Computed values

formula	case	theory	remark	result
amorphous SiO<sub>2</sub> surface with 4.1 OH groups per nm²	band of the Si-O stretch of OH bonded to Si (mixed with the bend of OH bonded to Si; motion of the slab's own bonds; the higher in wavenumber of 2 such; 2 modes per cell) at the reacting site after the step O-H* + Si(nPr)(OMe)3 → O-Si(OMe)3* + C3H8, cell area 1.5 nm²	PBEsol	such values missed their lab check in r2SCAN+rVV10; one small patch, and a learned potential made the glass; the product may have lower forms	intensity-weighted mean harmonic frequency 994 1/cm
otherwise H-covered Si(110)	band of the bend of SiH bonded to Ge and two Si (mixed with the wag of PH2 bonded to Ge; 3 modes per cell) at the reacting site after the step PH3(g) → PH2* + H* (at two bonded surface atoms (bare Ge and bare Ge)), 1.3 nm² cell	r2SCAN+rVV10	the product may have lower forms	intensity-weighted mean harmonic frequency 634 1/cm; vibrational wavenumber in the harmonic approximation with hydrogen exchanged for deuterium 473 1/cm